Computed values

Mg2TiGeO6 (R3), Bi substituting for Mg (site 1 of 2), 1 in 8 by DFT-PBE (remark: doubtful) => net spin magnetization integrated over the cell 0.995 Bohr magnetons, largest local magnetic moment (spin contribution) 0.212 Bohr magnetons
Ba<sub>2</sub>O<sub>6</sub>SnTi (#225), Bi on the Sn site (Bi<sub>Sn</sub>), sublattice concentration 1/4 by DFT-r2SCAN (remark: doubtful) => net spin magnetization integrated over the cell 0.406 Bohr magnetons, largest local magnetic moment (spin contribution) 0.085 Bohr magnetons